{"compound": "Li5Ta4O8", "space_group": "F-43m", "method": "PBE", "mass density [g/cm³]": 9.071}
{"compound": "ZnFeO2", "space_group": "P4/mmm, no. 123", "method": "r2SCAN", "magnetic moment [Bohr magnetons per atom]": 1.01}
{"compound": "Cd2Zn4S3Te3", "space_group": "Cm, no. 8", "method": "PBE", "formation energy per atom [eV/atom]": -0.55}
{"compound": "VSiC2", "space_group": "P63mc", "system": "on the lattice of ZrSiC2", "method": "PBEsol", "total density of states (TDOS) at E_F [states/eV per atom]": 0.689, "spin polarization around the Fermi energy [%]": 83.89, "largest local magnetic moment (spin contribution) [μ_B]": 0.754}
{"compound": "ScGaAlN3", "space_group": "Imm2, no. 44", "method": "PET-MAD-S 1.6 (machine-learned potential)", "formation energy per atom [eV/atom]": -1.24}
{"compound": "sederholmite (NiSe)", "method": "r2SCAN", "DOS within ~0.2 eV of E_F [states/eV per atom]": 0.637, "⟨v_F⟩ [10⁵ m/s]": 4.090}
{"compound": "ScGeSbTe4", "space_group": "Cmme, no. 67", "system": "+1.6% biaxial strain in the (001) plane", "method": "MACE-MPA-0 (machine-learned potential)", "mean atomic volume [Å³ per atom]": 31.2}
{"compound": "ordered ZnS0.5Te0.5", "space_group": "R3m, no. 160", "system": "+2.25% uniaxial strain along [0001], other dimensions held", "expt.": "unstrained ZnS0.5Te0.5 (alloy): band gap 2.36 eV", "method": "HSE06", "calculated band gap [eV]": 1.12}
{"compound": "MnCdB4H16", "space_group": "Cmm2, no. 35", "system": "on the lattice of MgCdB4H16", "method": "WC", "magnetic moment [Bohr magnetons per atom]": 0.23}
{"compound": "fluorite-type CoSi2", "space_group": "Fm-3m, no. 225", "expt.": "C44 84 GPa (single crystal, 298 K, ultrasonic)", "method": "PBE", "second-order elastic constant C44 [GPa]": 87.06}
{"compound": "ordered Zr0.5Ti0.5Ge", "space_group": "Pmmn, no. 59", "method": "PBEsol", "DOS within ~0.2 eV of E_F [states/eV per atom]": 0.403}
{"compound": "GaBAsSb", "space_group": "Pmm2", "system": "on the lattice of InBAsSb", "method": "r2SCAN", "DOS within ~0.2 eV of E_F [states/eV per atom]": 0.425, "⟨v_F⟩ [10⁵ m/s]": 6.593}
{"compound": "TiSi3O8", "space_group": "P3m1, no. 156", "system": "+4.5% biaxial strain in the (10-10) plane", "method": "PBEsol", "remark": "doubtful", "m_e* [m₀]": 5.56}
{"compound": "ordered LiGa0.5In0.5O2", "space_group": "C2/m, no. 12", "method": "PBEsol", "m_e* [m₀]": 0.36}
{"compound": "LuInAsCl", "system": "atomically thin sheet", "method": "PBEsol", "mean nearest-neighbor separation [angstrom]": 2.773, "distance between the outermost atomic planes [angstrom]": 4.893, "lattice parameter along the a axis [angstrom]": 3.917, "⟨d_NN⟩ (In site, 3-fold coordination) [angstrom]": 2.890}
{"compound": "MgS2", "space_group": "P6_3/mmc, no. 194", "method": "revPBE+D4", "remark": "without LO-TO splitting", "highest Γ-point phonon frequency [1/cm]": 521}